DFT results

At the DFT-HSE06 level, Cd on Ga's site next to Cd on Ga's site in wurtzite GaN (P63mc) (charge -1, spin 1/2, about Cs symmetry, nucleus: Ga with 4 N at 1.92 to 1.96 Å, 5.04 Å from the atom with the most spin, mean of 2 alike) shows a ⁶⁹Ga quadrupolar coupling constant CQ of -6.71 MHz, a nuclear quadrupole coupling asymmetry η of 0.58, a Voronoi spin population of the atom of 0.001 electrons and an integrated d spin density inside the atomic PAW sphere of 0.001 electrons.